With MACE-MPA-0 (machine-learned potential), we obtain for KI2 (C2/m) a formation energy from the elements of -1.17 eV atom⁻¹.
Calculations on In₂Au₅Ag (#5) with MACE-MPA-0 (machine-learned potential) yield a formation energy from the elements of -0.12 eV atom⁻¹.
Calculations on Cu₂Pt (#141) with PET-OMat-S (machine-learned potential) yield a formation energy from the elements of -0.14 eV atom⁻¹.
Calculations on ZnSrAsF (#129) with DFT (r2SCAN) yield a formation energy from the elements of -2.12 eV atom⁻¹.
Calculations on Cu2HfS3 (P21/m) with DFT (r2SCAN) yield a formation energy from the elements of -1.05 eV atom⁻¹.
With DFT (PBEsol), we obtain for NaKCsP (#164) a formation energy from the elements of -0.27 eV atom⁻¹.
Calculations on ZnBeS₂ (#26) with hybrid DFT (HSE06) yield a formation energy from the elements of -1.06 eV atom⁻¹.
With DFT (PBEsol), we obtain for MoNa₃O₃F₃ (#146) a formation energy from the elements of -2.45 eV atom⁻¹.
With BEEF-vdW, we obtain for La2CuNiRu2Ge4 (C222) a formation energy from the elements of -0.55 eV atom⁻¹.
With DFT (LDA), we obtain for SnGeTe₃ (#46) a formation energy from the elements of -0.06 eV atom⁻¹.
With r2SCAN+SOC, we obtain for Ir2Zn2B (P4/mbm) (remark: doubtful: it includes the strain energy of another functional's geometry) a formation energy from the elements of -0.28 eV atom⁻¹.
With DFT (r2SCAN), we obtain for AlGa₂Ag₃Se₆ (#82) a formation energy from the elements of -0.61 eV atom⁻¹.
Calculations on Y₂NBi (#129) with hybrid DFT (HSE06) (remark: doubtful: it includes the strain energy of another functional's geometry) yield a formation energy from the elements of -1.46 eV atom⁻¹.
With PET-MAD-S 1.6 (machine-learned potential), we obtain for Ag₈SbAsP (#5) a formation energy from the elements of 0.14 eV atom⁻¹.
With SCAN+rVV10, we obtain for silver thiophosphate (#31) (remark: doubtful: it includes the strain energy of another functional's geometry) a formation energy from the elements of -0.29 eV atom⁻¹.
With hybrid DFT (HSE06), we obtain for Mg5Y (R32) (remark: doubtful: it includes the strain energy of another functional's geometry) a formation energy from the elements of 0.01 eV atom⁻¹.